Simulation summary

| Formula | Space group | System | Functional | Remark | Result |
|---|---|---|---|---|---|
| U3Fe2Si7 | P2/m | niobium on the uranium site (next to 2 Fe and 12 Si), 1 in every 6 substituted | PBEsol+SOC | doubtful | density of states within about 0.4 eV of the Fermi level 1.213 states/eV per atom; net spin moment of the cell 4.498 μB; largest spin moment on one atom 1.108 μB; largest orbital moment on one atom, in size 1.518 μB |
| LaPdIn4Ga2 | P4/mmm | neutral hydrogen interstitial, 32-atom supercell | r2SCAN+D3(BJ) | - | density of states within about 0.4 eV of the Fermi level 0.276 states/eV per atom |
| cubic perovskite BaMoO3 | Pm-3m | bromine on the oxygen site, 1 in every 24 substituted | HSE06 | doubtful: the cell isn't fully relaxed | density of states within about 0.4 eV of the Fermi level 0.322 states/eV per atom |
| Zr2S | P63/mmc | - | mBEEF | - | density of states within about 0.4 eV of the Fermi level 0.479 states/eV per atom |
| Ta4Mn5Al | P4/mmm | neutral Ta vacancy (8-fold site), 40-atom cell | r²SCAN | - | density of states within about 0.4 eV of the Fermi level 0.598 states/eV per atom; spin polarisation near the Fermi level -27.79 %; net spin moment of the cell 17.74 μB; largest spin moment on one atom 2.716 μB |
| Ge5Si7C4 | P1 | neutral vacant silicon site (site 1 of 7), 32-atom supercell | HSE06 | - | density of states within about 0.4 eV of the Fermi level 0.116 states/eV per atom |
| Bi3SeS3 | P21/m | phosphorus on the selenium site, 1 in every 4 substituted | PBEsol | - | density of states within about 0.4 eV of the Fermi level 0.290 states/eV per atom |
| Ti5MoCu2 | I4/mmm | - | LDA | - | density of states within about 0.4 eV of the Fermi level 1.335 states/eV per atom |
| Zr2GaSb3 | P-4m2 | zinc on the gallium site, 1 in every 4 substituted | HISS | - | density of states within about 0.4 eV of the Fermi level 0.296 states/eV per atom |
| Rh2NiGa3 | P4/mmm | neutral rhodium on the nickel site, 24-atom supercell | r²SCAN | - | density of states within about 0.4 eV of the Fermi level 0.419 states/eV per atom |
| Mg2MoPd9 | P4/mmm | neutral palladium on the molybdenum site, 48-atom supercell | r²SCAN | - | density of states within about 0.4 eV of the Fermi level 0.801 states/eV per atom |
| Nb3ReSe8 | - | W substituting for Nb (site 3 of 3) in a sheet, 1 in 9 | HSE06 | doubtful: the cell isn't fully relaxed | density of states within about 0.4 eV of the Fermi level 0.125 states/eV per atom; spin polarisation near the Fermi level -7.69 %; net spin moment of the cell 2.999 μB; largest spin moment on one atom 0.445 μB |